Crystal; Space group; System; Theory; Result
BaO; F-43m; -; DFT-PBEsol; cell volume per atom 25.1 A^3/atom
AlGa3TiO8; Cm; at 15 GPa; DD-PBE0+SOC; theoretical band-gap energy 5.32 eV